First-principles data

1. ordered Ta₀.₅Nb₀.₅C (space group P-6m2), neutral tantalum vacancy, 32-atom cell, chemical potentials of the pure elements: GGA-PBEsol ΔEf 4.95 eV
2. Bi₂Te₂Se, neutral antisite bismuth on the selenium sublattice in a sheet, 35-atom cell, chemical potentials of the pure elements: GGA-PBE ΔEf 1.93 eV
3. vysotskite (PdS), neutral palladium vacancy (site 1 of 3), 32-site supercell, μ_Pd at the Pd-rich limit: WC (remark: doubtful: it includes the strain energy of another functional's geometry) ΔEf 2.48 eV
4. alpha-SnO (space group P4/nmm), neutral tin vacancy, 32-site supercell, μ_Sn at the Sn-rich limit: PET-OMat-S (machine-learned potential) (remark: doubtful: it includes the strain energy of another functional's geometry) ΔEf 2.24 eV
5. perovskite KMgF₃ (space group Pm-3m), neutral potassium vacancy, 40-atom cell, chemical potentials of the pure elements: r2SCAN+rVV10 ΔEf 7.53 eV
6. ordered Ba₀.₅Sr₀.₅TiO₃ (space group P4/mmm), neutral titanium vacancy, 30-atom cell, chemical potentials of the pure elements: MACE-MPA-0 (machine-learned potential) ΔEf 13.75 eV
7. CuAu-ordered In₀.₅Ga₀.₅Sb (space group P-4m2), neutral antisite indium on the gallium sublattice, 32-atom cell, chemical potentials of the pure elements: DFT-LDA (remark: doubtful) ΔEf 0.04 eV
8. Ge₃N₄ (space group I-43d), neutral fluorine in an interstitial position, 28-site supercell, μ_Ge at the Ge-rich limit: SevenNet-0 (machine-learned potential) ΔEf 1.28 eV
9. TiVGe₄ (space group F222), neutral titanium vacancy, 36-atom cell, chemical potentials of the pure elements: vdW-DF-cx (remark: doubtful: it includes the strain energy of another functional's geometry) ΔEf 2.50 eV
10. AlF₃ (space group Pm-3m), neutral fluorine interstitial, 32-site supercell, μ_F at the F-rich limit: r²SCAN (remark: doubtful: it includes the strain energy of another functional's geometry) ΔEf 1.68 eV
11. ZnInAlO₄ (space group Imma), neutral antisite zinc on the aluminum sublattice, 28-atom cell, chemical potentials of the pure elements: PET-OMat-S (machine-learned potential) ΔEf 5.24 eV
12. ZrNbW₂N₄ (space group Pmm2), neutral hydrogen in an interstitial position, 32-atom cell, chemical potentials of the pure elements: PET-OMat-S (machine-learned potential) ΔEf 1.39 eV
13. Ga₃N₂P (space group P3m1), neutral antisite gallium on the nitrogen sublattice (site 3 of 4), 36-atom cell, chemical potentials of the pure elements: PET-MAD-S 1.6 (machine-learned potential) ΔEf 4.39 eV
14. MgSnP2 (space group I-42d), neutral Sn vacancy, 32-atom cell, from the pure elements: SevenNet-0 (machine-learned potential) ΔEf 3.79 eV
15. Si₃CSn₂ (space group P3m1), neutral antisite carbon on the silicon sublattice (next to 1 C), 24-atom cell, chemical potentials of the pure elements: GGA-PBEsol ΔEf 2.05 eV
16. ordered In₀.₅Ga₀.₅Se₀.₅Te₀.₅ (space group P-6m2), neutral selenium vacancy, 32-atom cell, chemical potentials of the pure elements: PBE+D3(BJ) ΔEf 2.46 eV
17. TiTaSi₄ (space group F222), neutral antisite titanium on the tantalum sublattice, 36-atom cell, chemical potentials of the pure elements: GGA-PBEsol ΔEf -0.37 eV
18. ordered Ge₁.₅Si₁.₅N₄ (space group P-6), neutral silicon vacancy, 28-atom cell, chemical potentials of the pure elements: MACE-MPA-0 (machine-learned potential) ΔEf 11.43 eV
19. SnGeSi (space group P3m1), neutral Ge vacancy (next to 4 Sn), 24-atom cell, from the pure elements: DFT-LDA ΔEf 1.63 eV
20. YSc5N6 (space group P-3m1), neutral Li interstitial, 36-atom cell, from the pure elements: LAK (remark: doubtful: it includes the strain energy of another functional's geometry) ΔEf 2.69 eV
21. TiWAl₆ (space group Cmmm), neutral aluminum vacancy (site 3 of 3), 32-atom cell, chemical potentials of the pure elements: GGA-PBEsol ΔEf 1.69 eV
22. PdSeS (space group P2₁/c), neutral selenium vacancy, 24-atom cell, chemical potentials of the pure elements: SevenNet-l3i5 (machine-learned potential) (remark: doubtful: it includes the strain energy of another functional's geometry) ΔEf 0.74 eV
23. LiNiP₂O₇ (space group C2), neutral oxygen vacancy (site 3 of 4), 33-atom cell, chemical potentials of the pure elements: r²SCAN ΔEf 1.01 eV
24. anatase HfO₂, neutral oxygen vacancy, 30-site supercell, μ_Hf at the Hf-rich limit: GGA-PBE (remark: doubtful: it includes the strain energy of another functional's geometry) ΔEf 1.26 eV
25. ordered ZnIn₀.₅Al₁.₅O₄ (space group Cm), neutral zinc interstitial, 28-atom cell, chemical potentials of the pure elements: GGA-PBEsol (remark: doubtful: it includes the strain energy of another functional's geometry) ΔEf 4.07 eV
26. Sr₂TiO₄ (space group Immm), neutral titanium vacancy, 35-atom supercell at -0.75% equibiaxial strain parallel to (100), pure elements as reservoirs: r²SCAN ΔEf 15.85 eV
27. ordered Mg₀.₄Hg₀.₂Zn₀.₄Te (space group Cm), neutral tellurium vacancy (site 4 of 5), 30-atom cell, chemical potentials of the pure elements: PET-OMat-S (machine-learned potential) ΔEf 2.80 eV
28. Zr₃CN (space group R3c), neutral oxygen in an interstitial position, 30-atom cell, chemical potentials of the pure elements: GGA-PBE ΔEf -5.18 eV
29. Li (space group R-3m), neutral lithium interstitial, 36-atom supercell at +2% equibiaxial strain parallel to (111), pure elements as reservoirs: DFT-LDA ΔEf 0.61 eV
30. ordered Hg₀.₅Zn₀.₅Se₀.₅Te₀.₅ (space group R3m), neutral antisite mercury on the selenium sublattice, 28-atom cell, chemical potentials of the pure elements: PET-OMat-S (machine-learned potential) ΔEf 1.99 eV
31. SrAu₂ (space group P6/mmm), neutral strontium vacancy, 36-site supercell, μ_Sr at the Sr-rich limit: MACE-MPA-0 (machine-learned potential) ΔEf 3.18 eV
32. Al₂Se₃ (space group R3), neutral aluminum vacancy (3-fold site), 30-site supercell, μ_Al at the Al-rich limit: GGA-PBEsol (remark: doubtful: the cell, or its vacuum, may be too small for this result) ΔEf 1.96 eV